DFT results

We ran r2SCAN meta-GGA on TaScO4 (space group I-4m2, No. 119) (-2.25% strain applied along the [001] axis) (remark: without LO-TO splitting) and found that its highest Γ-point phonon frequency is 696 cm-1.